DFT results

Formula; Symmetry; Case; Method; Remark; Result
Ca₂Au₃Zn₆; P-62m; -; vdW-DF3-opt1; doubtful: it includes the strain energy of another functional's geometry; ΔE_f -0.4 eV atom⁻¹
Ba₃Sn₈Bi; P3m1; -; r²SCAN+SOC; -; ΔE_f -0.4 eV atom⁻¹
ZrTi₂Sn₂Se₁₀; C2/m; two-dimensional (2D) nanosheet, 2L; r²SCAN+D3(BJ); -; E_vac − E_CBM 5.5 eV
RuCoNi₆Si₈; Pm; aluminum-for-silicon substitution (site 7 of 8), 1/16 substitution; HSE; -; DOS near E_F (about ±0.4 eV) 0.169 states/eV per atom
MnAu₄Ag(101); P4/mmm; 9.4 Å thin film; GGA-PBEsol; "not the ground state; doubtful"; "DOS near E_F (about ±0.2 eV) 0.384 states/eV per atom; spin polarization near E_F -21.81 %"
Cs3NaTe4; Immm; (010) surface, 9.7 Å film; HISS+SOC; -; calculated bandgap 0.0 eV
Ir₃WO₈; Immm; -; r²SCAN; doubtful: the cell and its end members may not have kept one structure; energy of mixing ΔE_mix (reference states: IrO₂ and WO₂, both in space group P42/mnm) -41.55 meV/atom
Hf₁₂TiAl₃; P4/mmm; -; BEEF-vdW; -; DOS near E_F (about ±0.4 eV) 1.031 states/eV per atom
half-Heusler ZrPdGe; -; niobium-for-zirconium substitution, 1/8 substitution; LDA; doubtful: it includes the strain energy of another functional's geometry; ΔE_sub 2.0 eV
CaMg2Rh; Pnma; neutral Ca vacancy, 32-atom cell; HSE; -; DOS near E_F (about ±0.4 eV) 0.384 states/eV per atom
HfCo₄Ga₃; P4/mmm; -; GGA-PBEsol; -; DOS near E_F (about ±0.4 eV) 0.667 states/eV per atom
SrCaPb; Pnma; tin-for-lead substitution, 1/8 substitution; GGA-PBEsol; -; ΔE_sub -0.3 eV